Calculated properties

| Formula | Symmetry | Case | Functional | Result |
|---|---|---|---|---|
| CdScSbS | R3m | - | DFT (PBEsol) | C33 83.95 GPa; C44 5.49 GPa; Poisson's ratio (Voigt–Reuss–Hill average) 0.413; polycrystalline longitudinal sound velocity 3.562 km s⁻¹; speed of sound (shear waves, polycrystal) 1.370 km s⁻¹; ΘD (elastic) 150.1 K |
| B2AsBi | R3m | - | r2SCAN meta-GGA | C33 255.7 GPa; C44 78.62 GPa; Poisson's ratio (Voigt–Reuss–Hill average) 0.167; polycrystalline longitudinal sound velocity 5.438 km s⁻¹; speed of sound (shear waves, polycrystal) 3.439 km s⁻¹; ΘD (elastic) 437.4 K |
| Rb2InH5 | P4/mmm | on the lattice of K2InH5 | r2SCAN meta-GGA | C33 73.28 GPa; C44 20.67 GPa; Poisson's ratio (Voigt–Reuss–Hill average) 0.254; polycrystalline longitudinal sound velocity 3.686 km s⁻¹; speed of sound (shear waves, polycrystal) 2.117 km s⁻¹; ΘD (elastic) 269.4 K |
| CdLa2MnO6 | R-3 | - | DFT (PBEsol) | C33 222.2 GPa; C44 26.01 GPa; largest single-site spin moment (m_max) 2.690 Bohr magnetons; spin-orbit-induced magnetic anisotropy energy (positive for an easy axis) 0.011 meV/atom; K_MCA (> 0 for an easy axis) 0.133 MJ/m³; orbital magnetic moment of the most magnetic element -0.027 Bohr magnetons |
| Mg2Sc2Cu | I4/mmm | - | DFT (PBEsol) | C33 62.25 GPa; C44 53.03 GPa; Poisson's ratio (Voigt–Reuss–Hill average) 0.265; polycrystalline longitudinal sound velocity 5.470 km s⁻¹; speed of sound (shear waves, polycrystal) 3.094 km s⁻¹; ΘD (elastic) 375.5 K |
| Ag₂Ta₂C | R3̄m, no. 166 | - | DFT (PBEsol) | C33 249.2 GPa; C44 56.89 GPa; Poisson's ratio (Voigt–Reuss–Hill average) 0.362; polycrystalline longitudinal sound velocity 4.281 km s⁻¹; speed of sound (shear waves, polycrystal) 1.989 km s⁻¹; ΘD (elastic) 269.9 K |
| MgSnBr6 | P312 | - | HSE06 hybrid DFT | C33 54.89 GPa; C44 13.83 GPa; Poisson's ratio (Voigt–Reuss–Hill average) 0.279; polycrystalline longitudinal sound velocity 3.239 km s⁻¹; speed of sound (shear waves, polycrystal) 1.795 km s⁻¹; ΘD (elastic) 194.9 K |
| GaZnCd₄N₂ | P6̄m2, no. 187 | in the Co₄ZnGaN₂ lattice | r2SCAN meta-GGA | C33 843.8 GPa; C44 205.0 GPa; Poisson's ratio (Voigt–Reuss–Hill average) 0.438 |
| NbIr3 | P63/mmc | - | DFT (PBEsol) | C33 696.3 GPa; C44 180.2 GPa; Poisson's ratio (Voigt–Reuss–Hill average) 0.251; polycrystalline longitudinal sound velocity 5.716 km s⁻¹; speed of sound (shear waves, polycrystal) 3.297 km s⁻¹; ΘD (elastic) 445.7 K |
| Ga₃LiCa | I4̄m2, no. 119 | - | DFT (PBEsol) | C33 95.58 GPa; C44 35.10 GPa; Poisson's ratio (Voigt–Reuss–Hill average) 0.227; polycrystalline longitudinal sound velocity 4.660 km s⁻¹; speed of sound (shear waves, polycrystal) 2.769 km s⁻¹; ΘD (elastic) 342.1 K |
| CaRb₂Se₂O₈ | R3̄m, no. 166 | - | r2SCAN meta-GGA | C33 87.15 GPa; C44 21.93 GPa; Poisson's ratio (Voigt–Reuss–Hill average) 0.291; polycrystalline longitudinal sound velocity 4.322 km s⁻¹; speed of sound (shear waves, polycrystal) 2.345 km s⁻¹; ΘD (elastic) 311.5 K |
| Ag2LiSbS4 | I-42m | - | WC | C33 64.33 GPa; C44 16.80 GPa; Poisson's ratio (Voigt–Reuss–Hill average) 0.399; polycrystalline longitudinal sound velocity 3.689 km s⁻¹; speed of sound (shear waves, polycrystal) 1.514 km s⁻¹; ΘD (elastic) 179.0 K |
| Co₄CuNi₂Pt | P4mm, no. 99 | - | DFT (PBEsol) | C33 278.9 GPa; C44 151.7 GPa; largest single-site spin moment (m_max) 1.733 Bohr magnetons; polycrystalline longitudinal sound velocity 5.742 km s⁻¹; speed of sound (shear waves, polycrystal) 3.108 km s⁻¹; ΘD (elastic) 460.6 K |
| CuAlTiSe4 | I-4 | - | DFT (PBEsol) | C33 57.55 GPa; C44 20.47 GPa; median optical transition energy 2.820 eV; Poisson's ratio (Voigt–Reuss–Hill average) 0.309; polycrystalline longitudinal sound velocity 3.485 km s⁻¹; speed of sound (shear waves, polycrystal) 1.831 km s⁻¹ |
| Au2NiSn | P4/nmm | - | BEEF-vdW | C33 103.4 GPa; C44 2.18 GPa; Poisson's ratio (Voigt–Reuss–Hill average) 0.460; polycrystalline longitudinal sound velocity 2.865 km s⁻¹; speed of sound (shear waves, polycrystal) 0.783 km s⁻¹; ΘD (elastic) 102.0 K |
| Y₂La₂Ge₂O | I4/mmm, no. 139 | - | DFT (PBEsol) | C33 138.8 GPa; C44 26.67 GPa; Poisson's ratio (Voigt–Reuss–Hill average) 0.279; polycrystalline longitudinal sound velocity 4.692 km s⁻¹; speed of sound (shear waves, polycrystal) 2.600 km s⁻¹; ΘD (elastic) 300.7 K |
| Al₅Cu₃NiRu | P4mm, no. 99 | - | r2SCAN meta-GGA | C33 227.6 GPa; C44 116.1 GPa; Poisson's ratio (Voigt–Reuss–Hill average) 0.268; polycrystalline longitudinal sound velocity 6.570 km s⁻¹; speed of sound (shear waves, polycrystal) 3.698 km s⁻¹; ΘD (elastic) 523.9 K |
| AuBa₂P | R3m, no. 160 | - | HSE06 hybrid DFT | C33 39.65 GPa; C44 12.11 GPa; Poisson's ratio (Voigt–Reuss–Hill average) 0.277; polycrystalline longitudinal sound velocity 2.732 km s⁻¹; speed of sound (shear waves, polycrystal) 1.518 km s⁻¹; ΘD (elastic) 150.3 K |
| Pd₉HfSi₂ | P4/mmm, no. 123 | - | DFT (PBEsol) | C33 282.6 GPa; C44 100.1 GPa; Poisson's ratio (Voigt–Reuss–Hill average) 0.329; polycrystalline longitudinal sound velocity 5.220 km s⁻¹; speed of sound (shear waves, polycrystal) 2.633 km s⁻¹; ΘD (elastic) 360.9 K |
| AgCuSc₂O₄ | P6̄m2, no. 187 | - | r2SCAN meta-GGA | C33 372.2 GPa; C44 14.09 GPa; Poisson's ratio (Voigt–Reuss–Hill average) 0.364 |
| Zr2Sn | P4/nmm | on the lattice of Zr2Ge | DFT (PBEsol) | C33 342.2 GPa; C44 52.22 GPa; Poisson's ratio (Voigt–Reuss–Hill average) 0.392 |
| PtLaAs | I4₁md, no. 109 | - | r2SCAN meta-GGA | C33 206.9 GPa; C44 34.31 GPa; Poisson's ratio (Voigt–Reuss–Hill average) 0.338; polycrystalline longitudinal sound velocity 4.123 km s⁻¹; speed of sound (shear waves, polycrystal) 2.038 km s⁻¹; ΘD (elastic) 240.4 K |
| HfLi₂F₆ | P3̄1m, no. 162 | - | DFT (PBEsol) | C33 118.2 GPa; C44 46.45 GPa; Poisson's ratio (Voigt–Reuss–Hill average) 0.242; polycrystalline longitudinal sound velocity 4.636 km s⁻¹; speed of sound (shear waves, polycrystal) 2.703 km s⁻¹; ΘD (elastic) 401.5 K |
| Au2Bi3 | P63/mmc | - | r2SCAN meta-GGA | C33 95.78 GPa; C44 5.24 GPa; Poisson's ratio (Voigt–Reuss–Hill average) 0.474; polycrystalline longitudinal sound velocity 2.560 km s⁻¹; speed of sound (shear waves, polycrystal) 0.571 km s⁻¹; ΘD (elastic) 64.34 K |
| NaLiPb2Cl6 | R3 | on the lattice of NaLiSn2Cl6 | r2SCAN meta-GGA | C33 23.37 GPa; C44 10.03 GPa; Poisson's ratio (Voigt–Reuss–Hill average) 0.310; polycrystalline longitudinal sound velocity 2.699 km s⁻¹; speed of sound (shear waves, polycrystal) 1.415 km s⁻¹; ΘD (elastic) 155.8 K |
| PdMn₅ | P6̄2m, no. 189 | - | r2SCAN meta-GGA | C33 513.9 GPa; C44 117.3 GPa; Poisson's ratio (Voigt–Reuss–Hill average) 0.363; polycrystalline longitudinal sound velocity 6.526 km s⁻¹; speed of sound (shear waves, polycrystal) 3.026 km s⁻¹; ΘD (elastic) 454.6 K |
| SnCdCl₆ | P312, no. 149 | - | DFT (PBEsol) | C33 58.87 GPa; C44 14.23 GPa; Poisson's ratio (Voigt–Reuss–Hill average) 0.312; polycrystalline longitudinal sound velocity 3.700 km s⁻¹; speed of sound (shear waves, polycrystal) 1.935 km s⁻¹; ΘD (elastic) 222.8 K |
| Mg2CoZn3 | R-3m | - | DFT (PBEsol) | C33 203.7 GPa; C44 60.04 GPa; Poisson's ratio (Voigt–Reuss–Hill average) 0.248; polycrystalline longitudinal sound velocity 5.512 km s⁻¹; speed of sound (shear waves, polycrystal) 3.190 km s⁻¹; ΘD (elastic) 430.4 K |
| Cr4Mg | I4/m | on the lattice of Cr4Al | r2SCAN meta-GGA | C33 394.1 GPa; C44 47.51 GPa; Poisson's ratio (Voigt–Reuss–Hill average) 0.383; polycrystalline longitudinal sound velocity 6.906 km s⁻¹; speed of sound (shear waves, polycrystal) 3.010 km s⁻¹; ΘD (elastic) 444.3 K |
| Pd₂CoTi₂Si₄ | P3̄m1, no. 164 | - | r2SCAN meta-GGA | C33 229.0 GPa; Poisson's ratio (Voigt–Reuss–Hill average) 0.427 |
| V₂MgB₆ | P6/mmm, no. 191 | - | r2SCAN meta-GGA | C33 431.0 GPa; C44 210.2 GPa; Poisson's ratio (Voigt–Reuss–Hill average) 0.134; polycrystalline longitudinal sound velocity 11.36 km s⁻¹; speed of sound (shear waves, polycrystal) 7.386 km s⁻¹; ΘD (elastic) 1197 K |
| InSrBa₂O | P4/mmm, no. 123 | - | DFT-LDA | C33 79.35 GPa; C44 28.46 GPa; Poisson's ratio (Voigt–Reuss–Hill average) 0.263; polycrystalline longitudinal sound velocity 3.724 km s⁻¹; speed of sound (shear waves, polycrystal) 2.112 km s⁻¹; ΘD (elastic) 227.2 K |